- cubic TbB6(1 1 0) surface (Pm-3m), outermost layer a half layer of TbB2, subsurface 2 B: DFT-r2SCAN outward relaxation of surface B atoms relative to the slab center -0.04 Å, outward relaxation of surface Tb atoms relative to the slab center -0.41 Å
- Y3CuO6 (P-1), (110) surface, ending in O over O and Y: DFT-r2SCAN outward relaxation of surface O atoms relative to the slab center -0.36 Å
- triclinic C12H10Cl3N2Sb(1 -1 1) surface (P-1), outermost layer H (out of CH2), subsurface HCl, H, H, a half layer of C4H2, C2Cl, CH (out of CH2) and C: r2SCAN+rVV10 outward relaxation of surface H atoms relative to the slab center -0.36 Å
- tetragonal Pd2CaAs2(0 0 1) surface (I4/mmm), outermost layer a half layer of Ca, subsurface As: DFT-r2SCAN outward relaxation of surface Ca atoms relative to the slab center -0.45 Å
- SrCa2Ag (Cmcm), (100) surface, ending in SrCa2Ag over SrCa2Ag: DFT-r2SCAN outward relaxation of surface Sr atoms relative to the slab center -0.03 Å, outward relaxation of surface Ca atoms relative to the slab center 0.01 Å, outward relaxation of surface Ag atoms relative to the slab center -0.28 Å
- CuSeO4 (P21/m), (120) surface, ending in O over O: DFT-r2SCAN outward relaxation of surface O atoms relative to the slab center 0.08 Å
- monoclinic SnSr2Ge(1 0 0) surface (P2_1/m), outermost layer Ge, subsurface Sr: DFT-r2SCAN outward relaxation of surface Ge atoms relative to the slab center -0.26 Å
- tetragonal Al2HfGe(1 1 2) surface (I4/mmm), outermost layer Al2HfGe, subsurface Al2HfGe: DFT-r2SCAN outward relaxation of surface Hf atoms relative to the slab center -0.06 Å, outward relaxation of surface Al atoms relative to the slab center 0.07 Å, outward relaxation of surface Ge atoms relative to the slab center 0.42 Å